First-principles data

When the etch step (*O)3Si(CH3) + H2O(g) → (*O)3Si(OH) + CH4(g) (H2O replacing CH3) on α-cristobalite SiO2(101) with 4.9 Si-CH3 per nm² (supercell cross-section 1.63 nm²) is calculated with r2SCAN+rVV10, the highest occupied level of the slab (before the step, relative to vacuum) is -7.32 eV, the lowest unoccupied level of the slab (before the step, relative to vacuum) is -0.65 eV and the change in the cell's outward dipole (at the transition state, from the surface before the step) is 0.10 e Å.
When gaseous Ni(HCOO)Cp is calculated with PW6B95-D3(BJ)//ωB97X-D3(BJ) (remark: the singlet is spin-contaminated, so the true gap may be twice this), the energy of the singlet relative to the triplet is 25.5 kJ/mol.